Simulation summary

With r2SCAN+rVV10, we obtain for W17RuS36 (space group Amm2, #38) a formation energy of -0.86 eV atom⁻¹. Calculations on Pd6LaNa2KB2 (space group P6/mmm, #191) with r²SCAN yield a formation energy of -0.41 eV atom⁻¹. Calculations on SnAgCaRbO4 (space group P21/m, #11) with r²SCAN yield a formation energy of -1.85 eV atom⁻¹. With r²SCAN, we obtain for Mo2NaO5 (space group P-1, #2) a formation energy of -2.02 eV atom⁻¹. Calculations on La3ThW6O24 (space group P1) (no spin) with HSE06 yield a formation energy of -2.68 eV atom⁻¹. Calculations on Al10TlNi16P2 (space group P4/mmm, #123) with r²SCAN yield a formation energy of -0.53 eV atom⁻¹. With r²SCAN, we obtain for Al6Rh7Cr46 (space group I4/mmm, #139) a formation energy of -0.19 eV atom⁻¹. Calculations on VNi12AuZn2 (space group I4/mmm) with r²SCAN yield a formation energy of -0.09 eV atom⁻¹. With r²SCAN, we obtain for Al4Ni15Co25SrLiB12 (space group R3m, #160) a formation energy of -0.21 eV atom⁻¹. Calculations on spinel Rh2CuS4 with r²SCAN yield a formation energy of -0.58 eV atom⁻¹. Calculations on Al6Re2Mo (space group C222, #21) with r²SCAN yield a formation energy of -0.28 eV atom⁻¹. Calculations on Sr2O(O2) (space group I41/amd) with HSE06 yield a formation energy of -2.22 eV atom⁻¹. Calculations on Al2Ni5Co (space group I4/mmm, #139) with r²SCAN yield a formation energy of -0.36 eV atom⁻¹. With r²SCAN, we obtain for Ag8Cu8Al15TcS32 (space group P-4) a formation energy of -0.85 eV atom⁻¹. Calculations on VAlSiO5 (space group Pnma, #62) with HSE06 yield a formation energy of -2.94 eV atom⁻¹. Calculations on Al2Mg3N4 (space group C2/c, #15) with HSE06 yield a formation energy of -1.01 eV atom⁻¹.